VFe2Rh (space group P4/mmm); r2SCAN; interband ε2 at 0.5 eV: 40; interband ε2 at 0.75 eV: 33; interband ε2 at 1 eV: 21; interband ε2 at 1.25 eV: 24; interband ε2 at 1.5 eV: 31; interband ε2 at 2 eV: 45
Sr3LaY3Te8 (space group R-3m); r²SCAN+rVV10; interband ε2 at 3 eV: 5.1; interband ε2 at 5 eV: 9.6
Ca2NiIr3Ga4 (space group P-4m2); r2SCAN; interband ε2 at 0.5 eV: 58; interband ε2 at 0.75 eV: 58; interband ε2 at 1 eV: 43; interband ε2 at 1.25 eV: 34; interband ε2 at 1.5 eV: 28; interband ε2 at 2 eV: 22
Sc4SnTe4 (space group C2/m); r²SCAN+rVV10; interband ε2 at 0.5 eV: 6.2; interband ε2 at 0.75 eV: 2.8; interband ε2 at 1 eV: 6.9; interband ε2 at 1.25 eV: 15; interband ε2 at 1.5 eV: 15; interband ε2 at 2 eV: 11
Ta3V8Ir (space group R3m); r2SCAN; interband ε2 at 0.5 eV: 47; interband ε2 at 0.75 eV: 50; interband ε2 at 1 eV: 48; interband ε2 at 1.25 eV: 47; interband ε2 at 1.5 eV: 44; interband ε2 at 2 eV: 35
Ca2PdN (space group Cmcm); r2SCAN; interband ε2 at 3 eV: 6.3; interband ε2 at 5 eV: 3.1
InBi2 (space group I4/mmm); r²SCAN+rVV10; interband ε2 at 3 eV: 15; interband ε2 at 5 eV: 4.5
Mg4Ag2Ga (space group R-3m); r2SCAN; interband ε2 at 3 eV: 5.5; interband ε2 at 5 eV: 1.7
MgIr2Si2 (space group P4/nmm); r2SCAN; interband ε2 at 3 eV: 12; interband ε2 at 5 eV: 7.0
Y4Ni3Pd (space group Pm); r2SCAN; interband ε2 at 0.5 eV: 48; interband ε2 at 0.75 eV: 51; interband ε2 at 1 eV: 33; interband ε2 at 1.25 eV: 31; interband ε2 at 1.5 eV: 25; interband ε2 at 2 eV: 19
Hf4C2SbAs (space group P-6m2); r2SCAN; interband ε2 at 0.5 eV: 64; interband ε2 at 0.75 eV: 42; interband ε2 at 1 eV: 38; interband ε2 at 1.25 eV: 27; interband ε2 at 1.5 eV: 21; interband ε2 at 2 eV: 16
ZnAl4 (space group R-3m); r2SCAN; interband ε2 at 3 eV: 7.9; interband ε2 at 5 eV: 1.4
SrSnSb2 (space group I4/mcm); r²SCAN+rVV10; interband ε2 at 0.5 eV: 0.75; interband ε2 at 0.75 eV: 2.3; interband ε2 at 1 eV: 5.8; interband ε2 at 1.25 eV: 10; interband ε2 at 1.5 eV: 12; interband ε2 at 2 eV: 21
Ca5MgAg4 (space group P4/mmm); r2SCAN; interband ε2 at 0.5 eV: 30; interband ε2 at 0.75 eV: 8.2; interband ε2 at 1 eV: 4.6; interband ε2 at 1.25 eV: 4.4; interband ε2 at 1.5 eV: 5.7; interband ε2 at 2 eV: 6.4
CaTiPt2Al (space group I-4m2); r2SCAN; interband ε2 at 3 eV: 12; interband ε2 at 5 eV: 8.2
Sc11Ni4Al9 (space group Cmmm); r2SCAN; interband ε2 at 0.5 eV: 53; interband ε2 at 0.75 eV: 38; interband ε2 at 1 eV: 33; interband ε2 at 1.25 eV: 29; interband ε2 at 1.5 eV: 27; interband ε2 at 2 eV: 21